{"formula": "SiH4 on F-precovered Mo(321) (10.8 F/nm²)", "case": "cell cross-section 1.11 nm^2", "xc": "rev-vdW-DF2", "remark": "a rough estimate, and no saddle; the path's top lies elsewhere", "energy barrier for the molecule to penetrate the adlayer, relative to the gas phase [eV]": 0.33}